{"formula": "low-density non-crystalline InGaZnO4 (mass density 5.24 g/cm³)", "case": "In atom (neighbours O at 2.09, 2.12, 2.20, 2.22 and 2.44 Å; nearest metal In at 3.17 Å; 4.61 Å from the defect) at an O vacancy holding one H (charge 0; as H on metal; the missing O was bonded to 2 Ga and 1 Zn; nearest metals Zn at 1.8 Å, Ga at 2.0 Å, Ga at 2.8 Å, Ga at 3.7 Å and Ga at 4.0 Å)", "xc": "HSE06 on r²SCAN geometries", "remark": "a learned potential made the glass; this form is never the stable one in HSE06", "net s spin on the atom (in its PAW sphere) [electrons]": 0.001, "net p spin on the atom (in its PAW sphere) [electrons]": 0.000, "net d spin on the atom (in its PAW sphere) [electrons]": 0.000}